At the HSE12s level, Mo<sub>3</sub>TaS<sub>7</sub>Te (P3m1) shows a near-Fermi-level density of states (DOS, window half-width ≈ 0.4 eV) of 0.182 states/eV per atom.

According to r²SCAN+D3(BJ)+SOC, a copper dopant on an iridium site (site 2 of 5) in Ir<sub>5</sub>Ru<sub>9</sub> (P3m1) (20% Cu) has a near-Fermi-level density of states (DOS, window half-width ≈ 0.4 eV) of 0.821 states/eV per atom.

At the LDA level, LaFeAl11 (P-1) shows a near-Fermi-level density of states (DOS, window half-width ≈ 0.4 eV) of 0.466 states/eV per atom.

According to PBEsol, a mercury dopant on a gallium site (site 2 of 2) in Ga<sub>6</sub>ZrMg (P4/mmm) (1 in 24) has a near-Fermi-level density of states (DOS, window half-width ≈ 0.4 eV) of 0.372 states/eV per atom.

According to PBEsol, a tellurium dopant on a sulfur site (next to 3 Co and 1 S) in CuCo<sub>3</sub>S<sub>8</sub> (R-3) (1 in 16) has a near-Fermi-level density of states (DOS, window half-width ≈ 0.4 eV) of 0.543 states/eV per atom.

According to vdW-DF3-opt1, Ga<sub>2</sub>Ni<sub>6</sub>N (Fm-3m) has a near-Fermi-level density of states (DOS, window half-width ≈ 0.4 eV) of 0.642 states/eV per atom.

According to r²SCAN, a neutral missing cobalt atom in CoW<sub>3</sub>B<sub>3</sub> (Cmcm) (42-atom cell) has a near-Fermi-level density of states (DOS, window half-width ≈ 0.4 eV) of 0.363 states/eV per atom.

According to HSE06, a hafnium dopant on an yttrium site in CuY<sub>2</sub>Se (R-3m) (1 in 14) has a near-Fermi-level density of states (DOS, window half-width ≈ 0.4 eV) of 0.534 states/eV per atom.

At the PBEsol level, Ti<sub>11</sub>SbAl<sub>4</sub>C<sub>8</sub> (P-6m2) (middle pair) shows a near-Fermi-level density of states (DOS, window half-width ≈ 0.4 eV) of 0.359 states/eV per atom and a pair binding energy (negative = bound) of 0.275 eV.

According to r²SCAN, Bi<sub>2</sub>Sc<sub>2</sub>Rb<sub>2</sub>Se (I4/mmm) has a near-Fermi-level density of states (DOS, window half-width ≈ 0.4 eV) of 0.249 states/eV per atom.

At the PBEsol level, a neutral missing germanium atom (site 2 of 12) in Ge<sub>6</sub>C (R3m) (42-atom cell) shows a near-Fermi-level density of states (DOS, window half-width ≈ 0.4 eV) of 0.197 states/eV per atom.

According to rev-vdW-DF2, ZnNbTi<sub>2</sub> (P4/mmm) has a near-Fermi-level density of states (DOS, window half-width ≈ 0.4 eV) of 1.064 states/eV per atom.

At the HSE06 level, Ni<sub>3</sub>PtSi<sub>2</sub> (P4mm) shows a near-Fermi-level density of states (DOS, window half-width ≈ 0.4 eV) of 0.143 states/eV per atom.

At the v2-sregTM level, UMn4P2 (uranium manganese phosphide) (P42/mnm, No. 136) shows a near-Fermi-level density of states (DOS, window half-width ≈ 0.4 eV) of 1.402 states/eV per atom.

At the HSEsol level, a mercury dopant on an aluminum site in AlNb<sub>4</sub>C<sub>2</sub>P (P-6m2) (1 in 4) shows a near-Fermi-level density of states (DOS, window half-width ≈ 0.4 eV) of 0.307 states/eV per atom.

At the HSEsol level, Hf<sub>2</sub>Ge (I4/mcm) shows a near-Fermi-level density of states (DOS, window half-width ≈ 0.4 eV) of 0.274 states/eV per atom.

At the PBEsol level, Re substituting for W in Ti3WAl2 (P4/mmm) (1 in 4) shows a near-Fermi-level density of states (DOS, window half-width ≈ 0.4 eV) of 0.720 states/eV per atom.

According to HSE12s, a neutral germanium-on-tin antisite defect (next to 2 Ge and 2 Sn) in ordered Sn<sub>0.375</sub>Si<sub>0.125</sub>Ge<sub>0.5</sub> (Amm2) (32-atom cell) has a near-Fermi-level density of states (DOS, window half-width ≈ 0.4 eV) of 0.042 states/eV per atom.

At the MS0 level, a neutral interstitial carbon atom in AuMgBa (P-6m2) (24-atom cell) shows a near-Fermi-level density of states (DOS, window half-width ≈ 0.4 eV) of 0.625 states/eV per atom.

According to SOGGA, a neutral zirconium-on-zinc antisite defect (site 1 of 2) in Zn<sub>3</sub>Zr<sub>12</sub>Hf (P4/mmm) (32-atom cell) has a near-Fermi-level density of states (DOS, window half-width ≈ 0.4 eV) of 1.169 states/eV per atom.

According to r²SCAN+D3(BJ), YNb2Ru3 (P4/mmm) has a near-Fermi-level density of states (DOS, window half-width ≈ 0.4 eV) of 0.762 states/eV per atom.

At the PBEsol level, a neutral copper-on-ruthenium antisite defect in CuRu<sub>3</sub>Y<sub>2</sub> (R-3m) (24-atom cell) shows a near-Fermi-level density of states (DOS, window half-width ≈ 0.4 eV) of 0.888 states/eV per atom.

At the r²SCAN level, a neutral Ag-on-Pb antisite in Cs2AgPbCl6 (I4/m) (40-atom cell) shows a near-Fermi-level density of states (DOS, window half-width ≈ 0.4 eV) of 0.210 states/eV per atom.

At the PBEsol level, Si<sub>4</sub>C<sub>3</sub>Ge (Pmm2) shows a near-Fermi-level density of states (DOS, window half-width ≈ 0.4 eV) of 0.114 states/eV per atom.